Computed values

In experiments on unstrained MgO (Fm-3m), the band gap is 7.77 eV. Calculations on MgO in Fm-3m (-2% uniaxial strain along [001]) with HSE yield a calculated direct gap Eg,dir of 6.678 eV.
With vdW-DF3-opt1, we obtain for Al3Ru4Ge in Im-3m an E_f of -0.56 eV per atom.
Calculations on CuLa2Ca in P4mm with PET-MAD-S 1.6 (machine-learned potential) yield an E_f of -0.02 eV per atom.
Calculations on Zn5CdS6 in Pmm2 with HSE yield a calculated direct gap Eg,dir of 3.025 eV.